Simulation summary

| formula | symmetry | case | theory | resistivity at 300 K [μΩ cm] |
|---|---|---|---|---|
| Ru2PtNi | Cmmm | ε_biax = +1.6% in the (100) plane | DFT (r2SCAN) | 16.1 |
| NbSn2 | I4/mcm | - | DFT (r2SCAN) | 39.6 |